According to DFT-PBEsol, a neutral strontium-on-calcium antisite defect (next to 4 Ba and 8 Ca) in Ca5Sr4Ba4 (P-1) (26-atom cell, from the pure elements) has a ΔE_f of -0.02 eV. According to DFT-HSE06, neutral interstitial magnesium in RuSc2MgC (P4/mmm) (30-atom cell, from the pure elements) (remark: doubtful: it includes the strain energy of another functional's geometry) has a ΔE_f of 6.42 eV.